Relaxed structures from a DFT study of C on Si's site near the interface of SiO2 on 4H-SiC(1-100)

They can include metastable forms and reference structures, such as a clean host or a free molecule. Learned potentials proposed many of the starting structures, and made any amorphous part.

A periodic cell (C81H4O69Si111, charge -2), relaxed in HSE06:
265
Lattice="12.3112 0 0 0 10.0772 0 -0.1149 0.7693 25.09" pbc="T T T"
Si 7.632 5.176 0.199
Si 4.532 5.293 0.192
C 7.775 7.082 0.212
C 1.496 7.201 0.247
C 4.615 7.207 0.172
H 3.044 10.046 0.193
Si 1.484 5.311 0.341
Si 10.755 5.156 0.383
C 10.752 7.048 0.386
Si 3.034 2.8 1.147
C 6.08 4.591 1.063
C 9.156 4.553 1.149
Si 3.064 7.778 1.147
Si 6.175 7.783 1.072
Si 6.101 2.705 1.158
Si 12.303 2.663 1.184
C -0.003 4.55 1.198
C 3.041 4.695 1.202
Si 9.221 7.768 1.219
Si 12.289 7.774 1.203
C 3.051 9.646 1.215
C 6.175 9.668 1.181
C 9.199 9.665 1.206
C 12.243 9.653 1.217
Si 9.191 2.709 1.252
Si 4.599 0.217 2.046
C 1.538 2.102 2.048
C 4.557 2.117 2.02
Si 1.509 0.209 2.066
Si 7.669 0.203 2.115
Si 10.731 0.2 2.121
C 7.635 2.099 2.082
C 10.751 2.094 2.088
Si 6.113 5.232 2.89
Si 9.182 5.226 2.937
C 6.154 7.132 2.864
C 3.058 7.155 2.929
Si 12.29 5.216 2.97
Si 3.051 5.268 2.966
C 9.211 7.122 2.964
C 12.292 7.117 2.957
Si 1.523 2.722 3.835
Si 4.574 2.726 3.817
Si 7.65 2.721 3.845
C 4.589 4.617 3.814
C 7.642 4.609 3.811
C 10.731 4.606 3.824
Si 1.519 7.763 3.843
Si 4.607 7.769 3.8
Si 7.665 7.75 3.832
C 1.508 9.651 3.836
C 4.599 9.657 3.818
Si 10.748 2.718 3.852
C 1.52 4.612 3.851
Si 10.752 7.747 3.855
C 7.669 9.639 3.862
C 10.742 9.636 3.869
Si -0.023 0.2 4.743
Si 3.053 0.201 4.723
Si 6.123 0.204 4.732
C -0.018 2.096 4.713
C 3.051 2.098 4.714
C 6.11 2.098 4.703
C 9.199 2.093 4.71
Si 9.205 0.197 4.75
Si 1.513 5.242 5.63
Si 4.588 5.245 5.599
Si 7.651 5.241 5.602
Si 10.738 5.239 5.608
C 1.514 7.137 5.614
C 4.597 7.141 5.577
C 7.662 7.134 5.599
C 10.745 7.131 5.616
Si -0.023 2.719 6.494
Si 3.048 2.723 6.498
Si 6.115 2.722 6.483
Si 9.205 2.719 6.486
C 3.058 4.615 6.503
C 6.111 4.611 6.475
C 9.199 4.61 6.472
C 12.275 4.61 6.487
Si 3.06 7.76 6.5
Si 6.127 7.763 6.495
Si 9.203 7.758 6.505
Si 12.28 7.759 6.515
C -0.024 9.646 6.506
C 3.048 9.649 6.491
C 9.209 9.646 6.507
C 6.124 9.651 6.494
C 7.661 2.096 7.34
C 1.509 2.097 7.372
C 4.585 2.101 7.359
C 10.747 2.097 7.351
Si 1.512 10.283 7.404
Si 4.582 10.283 7.388
Si 7.667 10.281 7.386
Si 10.751 10.279 7.404
Si 3.056 5.241 8.303
Si 6.107 5.243 8.259
Si 9.199 5.244 8.26
Si 12.267 5.239 8.273
C 3.058 7.138 8.272
C 6.129 7.138 8.254
C 9.201 7.136 8.267
C 12.269 7.134 8.28
Si 4.579 2.729 9.142
Si 7.668 2.729 9.113
Si 10.754 2.721 9.137
C 1.493 4.598 9.133
C 7.646 4.615 9.082
C 4.583 9.646 9.144
C 7.672 9.65 9.145
Si 1.499 2.701 9.169
C 4.598 4.618 9.201
C 10.729 4.615 9.154
Si 1.505 7.772 9.154
Si 4.607 7.759 9.171
Si 7.665 7.766 9.164
Si 10.724 7.757 9.195
C 10.755 9.642 9.168
C 1.508 9.655 9.174
C 3.06 2.098 10.015
C 6.13 2.098 9.96
C 9.211 2.087 9.952
C 12.26 2.105 10.038
Si 6.125 10.297 10.009
Si 9.219 10.284 10.043
Si -0.03 10.288 10.101
Si 3.054 10.267 10.082
Si 7.646 5.248 10.851
Si 1.459 5.251 10.891
C 1.49 7.145 10.896
C 4.644 7.136 10.946
C 7.661 7.154 10.934
Si 4.65 5.24 11.045
Si 10.719 5.243 10.962
C 10.696 7.142 10.989
Si 6.122 2.724 11.715
Si 9.229 2.683 11.723
C 9.141 4.562 11.703
Si 2.956 2.724 11.815
C 12.25 4.62 11.845
C 2.981 4.666 11.797
Si 3.064 7.67 11.794
Si -0.041 7.764 11.807
Si 6.148 7.848 11.826
C 6.127 9.727 11.765
C 9.22 9.688 11.825
Si 0.01 2.7 11.886
C 6.245 4.579 11.884
Si 9.155 7.814 11.885
C -0.036 9.618 11.888
C 3.079 9.579 11.857
C 1.513 2.016 12.602
C 7.675 2.127 12.588
C 4.578 2.19 12.628
C 10.728 2.077 12.655
Si 1.545 10.303 12.714
Si 7.662 10.342 12.67
Si 4.595 10.355 12.705
Si 10.756 10.293 12.782
O 8.771 5.095 12.983
C 2.88 5.309 13.21
O 3.096 6.714 13.152
O -0.034 7.041 13.284
O 6.303 7.557 13.442
Si 0.166 5.436 13.51
O 8.935 7.605 13.514
Si 7.288 4.5 13.633
H 10.657 2.498 13.665
O 7.878 2.909 13.783
O 1.702 5.102 13.91
O 3.854 4.762 13.98
Si 4.476 3.245 14.133
H 4.661 9.902 14.109
O 1.674 9.576 14.178
O 7.584 9.713 14.168
Si 7.593 8.065 14.337
O 10.801 9.845 14.373
O 5.894 3.834 14.693
O 11.576 5.008 14.785
O 7.272 5.558 14.877
O 3.814 2.422 15.341
Si 1.709 8.868 15.609
O 2.714 7.593 15.723
O 7.565 7.925 15.947
Si 11.155 9.39 15.888
O 0.171 8.455 15.954
Si 6.172 4.981 16.088
O 5.094 6.269 16.206
Si 11.334 4.641 16.335
O 11.027 3.052 16.444
O 9.919 8.676 16.622
Si 4.028 7.366 16.673
O 2.241 9.977 16.678
O 11.509 0.57 16.837
Si 4.098 2.894 16.871
O 4.617 8.91 16.892
O 5.399 3.784 17.029
O 10.065 5.391 16.976
O 2.909 3.921 17.243
O 0.375 4.914 17.22
O 7.353 5.065 17.233
Si 8.461 8.337 17.228
Si 11.696 2.002 17.47
Si 3.609 10.044 17.538
O 4.151 1.482 17.689
O 0.927 2.402 17.733
Si 1.471 3.922 17.899
Si 8.724 5.453 17.896
O 7.759 9.614 18.008
O 3.414 6.99 18.151
O 8.605 7.062 18.259
O 11.046 2.145 18.945
O 3.287 9.517 19.047
O 8.896 4.35 19.121
O 1.715 4.316 19.443
Si 3.392 7.95 19.446
Si 7.997 10.206 19.516
O 9.571 9.803 19.661
O 7.859 1.787 19.786
O 4.813 7.742 20.183
Si 8.537 3.26 20.281
O 2.086 7.597 20.334
O 11.71 8.19 20.344
Si 11.253 2.174 20.545
O 6.997 9.326 20.506
Si 10.675 9.388 20.753
Si 1.151 4.352 20.936
Si 0.649 7.378 21.029
O 11.525 0.659 21.065
O 9.862 2.783 21.091
O 0.128 3.113 21.107
O 0.389 5.779 21.118
Si 6.101 8.07 21.081
O 6.944 6.697 21.276
O 7.779 4.2 21.42
O 2.401 4.145 21.986
O 9.705 8.965 21.966
Si 7.807 5.65 22.168
O 9.249 6.422 22.375
O 0.693 7.954 22.529
O 5.489 8.352 22.549
Si 9.392 7.886 23.087
O 2.952 9.018 23.152
Si 2.733 4.523 23.52
Si 4.489 8.949 23.636
O 7.326 5.471 23.725
Si 1.421 8.82 23.655
O 0.768 10.324 23.711
O 4.084 5.434 23.773
O 4.988 10.51 23.759
O 7.657 0.914 23.893
O 10.498 0.88 23.927
O 1.454 5.44 23.935
O 8.024 8.247 23.931
H 10.693 5.508 24.063
O 10.669 8.11 24.067
Si 6.183 1.133 24.584
Si 11.987 1.053 24.595
Si 9.077 1.22 24.636
O 2.859 3.279 24.591
O -0.089 2.669 24.793
O 5.964 2.739 24.769
O 9.088 2.84 24.841

A periodic cell (C81H4O69Si111, charge +2), relaxed in HSE06:
265
Lattice="12.3112 0 0 0 10.0772 0 -0.1149 0.7693 25.09" pbc="T T T"
Si 7.623 5.166 0.194
Si 4.529 5.279 0.192
C 7.764 7.07 0.213
C 4.608 7.19 0.174
H 3.037 10.021 0.193
Si 1.479 5.29 0.33
C 1.49 7.179 0.258
Si 10.745 5.141 0.368
C 10.741 7.033 0.383
Si 3.027 2.781 1.136
C 9.148 4.537 1.149
C 6.077 4.574 1.069
Si 3.057 7.757 1.142
Si 6.167 7.768 1.066
Si 12.294 2.644 1.173
Si 6.097 2.689 1.154
Si 9.183 2.692 1.243
C 12.298 4.531 1.192
C 3.035 4.674 1.203
Si 9.213 7.752 1.213
Si 12.28 7.755 1.196
C 3.043 9.624 1.218
C 9.19 9.648 1.203
C 12.233 9.633 1.215
C 6.168 9.651 1.181
Si 4.593 0.198 2.032
C 1.528 2.081 2.045
C 4.551 2.096 2.02
Si 1.497 0.188 2.051
Si 7.664 0.184 2.103
Si 10.721 0.18 2.107
C 7.632 2.08 2.086
C 10.741 2.075 2.088
Si 6.11 5.212 2.881
Si 9.176 5.206 2.926
C 3.052 7.131 2.937
C 6.148 7.11 2.87
Si 3.043 5.245 2.958
Si 12.279 5.194 2.955
C 9.204 7.1 2.967
C 12.283 7.094 2.96
Si 1.509 2.698 3.818
Si 4.57 2.701 3.801
Si 7.65 2.698 3.836
Si 10.737 2.695 3.839
C 4.585 4.592 3.818
C 7.639 4.586 3.822
C 10.725 4.583 3.832
Si 1.51 7.739 3.828
Si 4.603 7.745 3.787
Si 7.66 7.728 3.82
Si 10.744 7.725 3.842
C 1.497 9.626 3.836
C 4.593 9.632 3.819
C 1.507 4.587 3.854
C 7.665 9.615 3.864
C 10.732 9.612 3.869
Si 3.045 0.174 4.697
Si 6.121 0.177 4.711
Si 9.2 0.174 4.738
Si 12.275 0.175 4.722
C 3.041 2.07 4.705
C 6.11 2.071 4.7
C 9.197 2.071 4.729
C 12.276 2.072 4.716
Si 1.498 5.218 5.614
Si 4.584 5.219 5.581
Si 7.657 5.219 5.593
Si 10.727 5.218 5.598
C 1.505 7.11 5.622
C 4.594 7.113 5.586
C 7.661 7.108 5.609
C 10.738 7.105 5.623
Si 3.036 2.69 6.461
Si 6.123 2.689 6.455
Si 9.202 2.695 6.49
Si 12.263 2.692 6.475
C 3.046 4.583 6.496
C 6.107 4.578 6.484
C 9.199 4.586 6.498
C 12.263 4.582 6.509
Si 3.055 7.731 6.477
Si 6.126 7.735 6.477
Si 9.201 7.736 6.495
Si 12.271 7.732 6.498
C 3.041 9.617 6.487
C 6.127 9.619 6.493
C 9.206 9.622 6.516
C 12.271 9.618 6.505
C 1.485 2.061 7.346
C 4.583 2.059 7.32
Si 4.583 10.24 7.348
C 7.658 2.07 7.36
C 10.742 2.08 7.402
Si 1.498 10.244 7.363
Si 7.665 10.254 7.372
Si 10.742 10.257 7.393
Si 6.136 5.221 8.236
Si 3.043 5.215 8.258
Si 9.202 5.223 8.265
Si 12.231 5.219 8.274
C 3.056 7.102 8.281
C 6.136 7.101 8.267
C 9.202 7.113 8.283
C 12.26 7.103 8.297
Si 1.466 2.66 9.097
Si 4.591 2.667 9.057
Si 7.661 2.696 9.115
C 1.492 4.556 9.131
C 7.653 4.587 9.112
Si 1.5 7.729 9.129
Si 4.614 7.715 9.148
C 4.595 9.588 9.128
Si 10.737 2.703 9.178
C 4.57 4.563 9.17
C 10.72 4.598 9.237
Si 7.67 7.745 9.16
Si 10.719 7.744 9.187
C 1.485 9.605 9.155
C 7.673 9.627 9.154
C 10.748 9.63 9.181
C 3.039 1.971 9.846
C 6.099 2.056 9.95
C 9.188 2.077 10.027
Si 3.052 10.162 9.991
Si 6.123 10.251 9.993
Si 9.21 10.27 10.047
C -0.025 2.089 10.1
Si -0.037 10.26 10.078
Si 7.665 5.238 10.849
Si 1.43 5.246 10.882
C 1.502 7.113 10.925
Si 4.728 5.234 10.989
Si 10.705 5.261 11.035
C 4.655 7.104 10.981
C 7.671 7.136 10.951
C 10.705 7.149 11.011
C 3.071 4.46 11.336
Si 3.027 2.584 11.524
Si 6.073 2.671 11.685
Si 3.072 7.667 11.749
Si 9.204 2.683 11.794
C 6.223 4.535 11.845
C 9.119 4.566 11.819
Si -0.044 7.78 11.8
C 3.068 9.539 11.822
C 6.122 9.691 11.773
C 9.217 9.698 11.838
Si -0.029 2.731 11.903
Si 6.183 7.82 11.862
Si 9.164 7.827 11.886
C -0.026 9.631 11.882
C -0.018 4.64 11.953
C 1.601 2.057 12.619
C 4.488 2.135 12.566
C 7.595 2.122 12.625
C 10.733 2.087 12.716
Si 1.552 10.216 12.697
Si 4.587 10.295 12.676
Si 7.649 10.339 12.666
Si 10.751 10.289 12.802
O 8.673 4.943 13.169
O 3.131 6.724 13.244
O -0.003 7.12 13.308
Si 7.132 4.429 13.526
O 6.383 7.528 13.487
O 8.965 7.577 13.513
Si 0.103 5.54 13.601
H 10.675 2.481 13.74
C 2.845 5.592 13.75
O 2.069 2.599 13.893
O 7.3 2.821 13.863
O 3.761 4.691 13.864
Si 3.674 2.931 14.013
H 4.622 9.895 14.096
O 1.687 5.309 14.182
O 1.727 9.744 14.225
O 7.611 9.755 14.181
Si 7.666 8.134 14.353
O 10.829 9.815 14.362
O 6.415 5.047 14.795
O 11.524 5.108 14.84
O 4.285 2.517 15.392
O 2.839 7.784 15.704
Si 1.775 9.029 15.678
O 7.673 7.876 15.935
Si 11.206 9.442 15.907
O 0.255 8.539 15.962
Si 11.409 4.732 16.427
Si 6.154 5.228 16.385
O 11.075 3.156 16.479
O 5.131 6.487 16.467
O 9.973 8.736 16.638
O 11.584 0.678 16.738
O 2.311 10.14 16.727
Si 4.031 7.602 16.826
Si 4.249 3.008 16.939
O 7.605 5.305 17.003
O 4.66 9.105 17.033
O 5.541 3.927 17.125
O 2.991 3.998 17.098
O 10.229 5.533 17.139
O 0.522 5 17.165
Si 8.516 8.401 17.264
Si 11.767 2.07 17.466
O 1.007 2.481 17.672
Si 3.63 10.216 17.681
O 4.212 1.645 17.792
Si 1.581 3.983 17.873
Si 8.841 5.568 17.977
O 7.777 9.672 17.981
O 3.273 7.212 18.198
O 8.653 7.16 18.33
O 11.118 2.142 18.924
O 8.823 4.388 19.092
O 3.261 9.693 19.162
O 1.86 4.337 19.407
Si 8.009 10.241 19.524
Si 3.35 8.11 19.555
O 9.579 9.829 19.651
O 7.872 1.822 19.779
O 4.813 7.828 20.154
Si 8.537 3.288 20.293
O 2.07 7.735 20.429
O 11.69 8.212 20.367
Si 11.293 2.202 20.535
O 7.003 9.352 20.485
Si 10.663 9.418 20.776
Si 1.226 4.373 20.897
O 9.907 2.857 21.035
O 0.197 3.136 21.024
O 0.444 5.791 21.03
O 11.514 0.692 21.079
Si 0.623 7.403 21.062
Si 6.106 8.103 21.084
O 6.925 6.71 21.249
O 7.778 4.222 21.413
O 2.445 4.158 21.967
O 9.675 8.999 21.974
Si 7.79 5.675 22.165
O 9.229 6.448 22.36
O 5.484 8.364 22.544
O 0.636 7.907 22.582
Si 9.373 7.904 23.087
O 2.935 8.977 23.147
Si 2.746 4.51 23.515
Si 4.471 8.939 23.635
O 7.311 5.478 23.718
Si 1.406 8.797 23.665
O 0.762 10.303 23.713
O 4.093 5.419 23.779
O 4.959 10.5 23.771
O 7.643 0.898 23.886
O 10.488 0.868 23.921
O 1.457 5.416 23.929
O 8.003 8.245 23.937
H 10.675 5.491 24.048
O 10.647 8.115 24.072
Si 11.977 1.035 24.585
Si 6.17 1.119 24.575
Si 9.065 1.204 24.624
O 2.859 3.262 24.587
O -0.097 2.65 24.79
O 5.96 2.725 24.771
O 9.075 2.824 24.837

A periodic cell (C81H4O69Si111, charge -1, net moment 1 μB), relaxed in HSE06:
265
Lattice="12.3112 0 0 0 10.0772 0 -0.1149 0.7693 25.09" pbc="T T T"
Si 7.617 5.162 0.191
Si 4.517 5.277 0.198
C 7.759 7.068 0.208
C 4.598 7.189 0.173
H 3.021 10.021 0.195
Si 1.468 5.284 0.335
C 1.478 7.174 0.257
Si 10.735 5.138 0.379
C 10.734 7.03 0.391
Si 3.015 2.778 1.141
C 9.137 4.534 1.147
C 6.066 4.573 1.061
Si 3.045 7.755 1.15
Si 6.157 7.765 1.071
Si 12.282 2.638 1.18
Si 6.083 2.687 1.158
Si 9.17 2.689 1.25
C 12.288 4.526 1.193
C 3.023 4.672 1.203
Si 9.202 7.748 1.22
Si 12.27 7.75 1.209
C 3.029 9.623 1.218
C 6.155 9.649 1.182
C 9.177 9.645 1.207
C 12.221 9.628 1.219
Si 4.578 0.196 2.044
C 1.517 2.079 2.046
C 4.537 2.095 2.019
Si 1.486 0.186 2.065
Si 7.649 0.183 2.114
Si 10.709 0.177 2.12
C 7.616 2.079 2.084
C 10.729 2.072 2.088
Si 6.095 5.21 2.888
Si 9.16 5.203 2.934
C 3.037 7.13 2.933
C 6.133 7.109 2.865
Si 3.028 5.243 2.967
Si 12.266 5.191 2.967
C 9.19 7.099 2.966
C 12.27 7.091 2.962
Si 1.496 2.697 3.831
Si 4.552 2.701 3.814
Si 7.628 2.697 3.844
Si 10.723 2.693 3.85
C 4.569 4.592 3.815
C 7.622 4.586 3.814
C 10.708 4.581 3.827
Si 1.496 7.737 3.844
Si 4.586 7.744 3.799
Si 7.644 7.726 3.83
C 1.482 9.625 3.838
C 4.576 9.632 3.819
C 1.494 4.587 3.855
Si 10.729 7.722 3.856
C 7.646 9.614 3.863
C 10.717 9.611 3.87
Si 3.029 0.175 4.718
Si 6.101 0.178 4.728
Si 9.181 0.172 4.749
Si 12.262 0.174 4.74
C 3.025 2.071 4.709
C 6.089 2.072 4.702
C 9.175 2.069 4.717
C 12.264 2.071 4.716
Si 1.483 5.215 5.632
Si 4.564 5.217 5.597
Si 7.629 5.216 5.601
Si 10.711 5.214 5.609
C 1.489 7.109 5.619
C 4.575 7.113 5.58
C 7.64 7.108 5.6
C 10.721 7.105 5.62
Si 3.017 2.693 6.485
Si 6.091 2.693 6.476
Si 9.176 2.694 6.49
Si 12.252 2.693 6.493
C 3.029 4.585 6.501
C 6.09 4.582 6.478
C 9.174 4.584 6.483
C 12.242 4.584 6.502
Si 3.036 7.731 6.497
Si 6.105 7.735 6.49
Si 9.179 7.732 6.504
Si 12.255 7.731 6.516
C 3.022 9.619 6.49
C 6.101 9.622 6.493
C 9.183 9.62 6.51
C 12.257 9.619 6.507
C 4.556 2.067 7.341
C 1.473 2.066 7.361
C 7.634 2.069 7.352
C 10.712 2.075 7.373
Si 4.558 10.25 7.377
Si 1.484 10.251 7.394
Si 7.641 10.253 7.384
Si 10.722 10.254 7.402
Si 3.027 5.209 8.294
Si 6.083 5.212 8.255
Si 9.173 5.218 8.267
Si 12.232 5.211 8.29
C 3.037 7.104 8.275
C 6.111 7.106 8.254
C 9.178 7.109 8.273
C 12.245 7.105 8.29
Si 1.458 2.673 9.143
Si 4.548 2.69 9.107
Si 7.626 2.695 9.124
C 1.464 4.566 9.142
C 7.624 4.584 9.097
C 4.559 9.605 9.137
Si 10.705 2.701 9.157
C 4.569 4.581 9.188
C 10.688 4.594 9.201
Si 1.487 7.734 9.157
Si 4.59 7.722 9.165
Si 7.642 7.737 9.162
Si 10.702 7.733 9.191
C 1.477 9.619 9.167
C 7.647 9.621 9.15
C 10.725 9.62 9.171
C 3.02 2.048 9.956
C 6.078 2.056 9.951
C 9.16 2.069 10.003
C 12.225 2.08 10.043
Si 6.092 10.253 10.007
Si 9.189 10.262 10.044
Si 3.028 10.213 10.059
Si 12.255 10.258 10.09
Si 7.614 5.221 10.849
Si 1.444 5.215 10.901
C 1.483 7.102 10.909
C 4.644 7.095 10.942
C 7.649 7.123 10.941
Si 4.612 5.203 11.017
Si 10.681 5.237 11.018
C 10.682 7.128 10.993
Si 2.964 2.681 11.708
Si 6.024 2.66 11.707
Si 9.175 2.671 11.777
C 6.183 4.531 11.846
C 2.974 4.615 11.797
C 9.083 4.553 11.787
Si 3.069 7.602 11.804
Si -0.049 7.739 11.801
Si 6.145 7.799 11.846
C 3.052 9.509 11.837
C 6.099 9.671 11.773
C 9.194 9.681 11.828
Si 12.246 2.705 11.864
C 12.229 4.607 11.878
Si 9.15 7.808 11.865
C 12.254 9.591 11.875
C 1.478 1.947 12.449
C 4.492 2.106 12.603
C 7.577 2.108 12.605
C 10.694 2.063 12.685
Si 1.534 10.222 12.689
Si 4.549 10.297 12.686
Si 7.621 10.328 12.651
Si 10.745 10.27 12.783
O 8.651 4.944 13.14
C 2.941 5.237 13.235
O 3.219 6.635 13.16
O -0.017 7.047 13.285
Si 7.11 4.417 13.511
Si 0.208 5.449 13.532
O 6.385 7.507 13.476
O 8.968 7.567 13.5
H 10.665 2.471 13.703
O 7.329 2.813 13.849
O 1.742 5.123 13.916
O 3.892 4.6 13.999
H 4.62 9.842 14.091
Si 3.803 2.91 14.172
O 1.673 9.607 14.182
O 7.608 9.741 14.173
Si 7.663 8.119 14.325
O 10.838 9.805 14.36
O 2.347 2.391 14.454
O 6.501 5.032 14.839
O 11.619 5.078 14.819
O 4.784 2.583 15.411
Si 1.801 8.971 15.64
O 2.862 7.73 15.717
O 7.705 7.872 15.922
Si 11.249 9.428 15.886
O 0.277 8.51 16.004
Si 11.534 4.717 16.385
Si 6.234 5.203 16.417
O 11.154 3.15 16.488
O 5.224 6.47 16.525
O 10.007 8.748 16.642
O 11.618 0.659 16.74
O 2.358 10.095 16.683
Si 4.066 7.546 16.798
Si 4.445 2.975 16.925
O 7.722 5.293 16.977
O 4.707 9.047 17.021
O 3.124 3.886 17.105
O 0.644 4.947 17.147
O 10.366 5.521 17.156
Si 8.553 8.386 17.234
O 5.653 3.973 17.311
Si 11.835 2.05 17.45
Si 3.682 10.189 17.613
O 1.069 2.429 17.726
O 4.322 1.587 17.758
Si 1.703 3.917 17.828
Si 8.952 5.562 17.94
O 7.808 9.646 17.989
O 3.319 7.173 18.199
O 8.731 7.151 18.311
O 11.148 2.112 18.907
O 8.905 4.395 19.088
O 3.298 9.687 19.114
O 1.948 4.308 19.382
Si 3.384 8.114 19.512
Si 8.038 10.237 19.511
O 9.607 9.835 19.665
O 7.911 1.825 19.769
O 4.836 7.842 20.16
Si 8.59 3.295 20.266
O 2.111 7.763 20.422
O 11.723 8.216 20.36
Si 11.332 2.198 20.505
O 7.034 9.362 20.5
Si 1.279 4.365 20.843
Si 10.698 9.421 20.773
O 9.948 2.851 21.027
O 0.234 3.14 20.991
O 0.501 5.792 20.982
Si 0.667 7.404 21.036
O 11.55 0.694 21.083
Si 6.122 8.115 21.085
O 6.941 6.72 21.26
O 7.82 4.227 21.394
O 2.461 4.159 21.964
O 9.716 8.993 21.976
Si 7.812 5.674 22.157
O 9.249 6.449 22.357
O 5.492 8.372 22.548
O 0.658 7.889 22.568
Si 9.392 7.904 23.088
O 2.93 8.983 23.153
Si 2.738 4.511 23.514
Si 4.468 8.936 23.638
O 7.326 5.473 23.708
Si 1.399 8.785 23.666
O 0.743 10.289 23.711
O 4.083 5.423 23.78
O 4.952 10.501 23.769
O 7.632 0.896 23.892
O 10.475 0.862 23.928
O 1.447 5.413 23.927
O 8.017 8.243 23.931
H 10.668 5.498 24.056
O 10.661 8.109 24.078
Si 11.965 1.025 24.594
Si 6.159 1.117 24.585
Si 9.053 1.2 24.636
O 2.85 3.263 24.585
O -0.107 2.642 24.791
O 5.947 2.724 24.769
O 9.064 2.82 24.839
